ZrTi2N3 in P-3m1; HSE06; density of states within about 0.4 eV of the Fermi level: 0.307 states/eV per atom
Co3Ni in P6_3/mmc, substitutional W on the Ni site (WNi), substitution level 1/6; MS0; density of states within about 0.4 eV of the Fermi level: 0.729 states/eV per atom; spin polarisation near the Fermi level: -45.81 %; net spin moment of the cell: 32.17 μB; largest spin moment on one atom: 1.881 μB